DFT results

Compound, System, Functional, Remark, Quadrupole coupling C_Q of ⁷¹Ga [MHz], Field-gradient asymmetry η
low-density a-InGaZnO4 model with ρ = 4.75 g·cm⁻³, "Ga atom (bonded to 4 O at 1.83 to 1.93 Å), defect-free quenched configuration #3", r²SCAN, "such values missed their lab check; a learned potential made the glass; the sign means little, as η is near 1", 22.7, 0.94